First-principles data

| compound | space group | system | theory | remark | formation energy from the elements [eV atom⁻¹] |
|---|---|---|---|---|---|
| ReNBr | P-6m2 | - | LDA | - | 0.23 |
| Cd3SSeTe | Imm2 | - | PBE | - | -0.55 |
| YSc4N5 | R-3m | - | LAK | doubtful: it includes the strain energy of another functional's geometry | -2.01 |
| PbTe5Zn4 | R3m | - | PBEsol | - | -0.32 |
| NbIr3 | Pm-3m | - | PBE | - | -0.63 |
| Co3Ni3Ru2 | P-4m2 | - | PET-OMat-S (machine-learned potential) | - | 0.16 |
| GeSiP2O | Cc | - | r2SCAN | doubtful: it includes the strain energy of another functional's geometry | -0.64 |
| CdNa2O4Si | C2221 | - | PBEsol | - | -2.07 |
| AlAsGa3N3 | P3m1 | - | PBEsol | - | -0.49 |
| TiTaCo6 | P4/mmm | - | PBE | - | -0.24 |
| CGeSi2 | P3m1 | - | PET-OMat-S (machine-learned potential) | - | 0.34 |
| InNaO8W2 | P2/c | P2/c ordered phase, 100% dissimilar pairs | vdW-DF | doubtful: it includes the strain energy of another functional's geometry | -2.17 |